Q: What does HSE give for Mg on Ge's site in diamond-cubic Ge (Fd-3m) (at the measured lattice, charge -1, spin 1/2, about Cs symmetry, nucleus: Ge with 4 Ge at 2.42 to 2.46 Å, 2.42 Å from the atom with the most spin, mean of 2 alike) (remark: not fully relaxed; probably depends on the cell's size; sensitive to the k-mesh; the isotropic part lacks core polarization)?
A: The principal HFCC A(⁷³Ge), smallest in magnitude is -0.82 MHz, the intermediate-magnitude principal value of the ⁷³Ge hyperfine tensor is 3.84 MHz and the principal ⁷³Ge HFCC of greatest magnitude is 4.41 MHz.

Task: estimate the HSE result for selenium on the silicon site (Se_Si) in zinc-blende Si0.5Ge0.5 (F-43m, cubic) (an ordered alloy, charge +1, spin 1/2, about Td symmetry, nucleus: Ge with 3 Si at 2.38 to 2.39 Å and 1 Se at 2.60 Å, with the most spin, mean of 4 alike) (remark: the isotropic part lacks core polarization).
Answer: principal HFCC A(⁷³Ge), smallest in magnitude -7.48 MHz, intermediate-magnitude principal value of the ⁷³Ge hyperfine tensor -7.48 MHz and principal ⁷³Ge HFCC of greatest magnitude -26.4 MHz

Task: estimate the HSE result for a lithium–germanium defect pair (Li_Ga–Ge_Ga) in wurtzite GaN (P63mc, hexagonal) (charge +1, spin 1, about C1 symmetry, nucleus: Ge with 4 N at 1.83 to 1.90 Å, part of the defect, 3.87 Å from the atom with the most spin) (remark: the isotropic part lacks core polarization).
Answer: principal HFCC A(⁷³Ge), smallest in magnitude 0.29 MHz, intermediate-magnitude principal value of the ⁷³Ge hyperfine tensor 0.39 MHz and principal ⁷³Ge HFCC of greatest magnitude 0.43 MHz

Task: estimate the HSE result for a vacancy–nitrogen defect pair (V_O–N_O) in rutile GeO2 (P42/mnm, tetragonal) (charge 0, spin 1/2, about C2v symmetry, nucleus: Ge with 1 N at 1.88 Å and 5 O at 1.90 to 1.98 Å, 6.25 Å from the atom with the most spin) (remark: this charge is never the stable one; the isotropic part lacks core polarization).
Answer: principal HFCC A(⁷³Ge), smallest in magnitude -60.5 MHz, intermediate-magnitude principal value of the ⁷³Ge hyperfine tensor -60.5 MHz and principal ⁷³Ge HFCC of greatest magnitude -65.0 MHz